DFT results

1. interstitial O in amorphous InGaZnO4 (cooled at 3 K/ps), at a site where it rests at charge 0 as a peroxide ion, with O bonded to Ga at 1.98 Å, In at 2.13 Å, and O bonded to Zn at 2.01 Å, In at 2.23 Å: HSE06 (relaxed in HSE06) (remark: a learned potential made the glass; not checked against measurements, and a related check on crystals missed; one site in one model) (0/−) defect level below the bottom of the conduction band 0.87 eV, (−/2−) defect level below the bottom of the conduction band 1.13 eV, (0/2−) defect level above the top of the valence band 1.70 eV, (0/−) defect level above the top of the valence band 1.83 eV, (−/2−) defect level above the top of the valence band 1.57 eV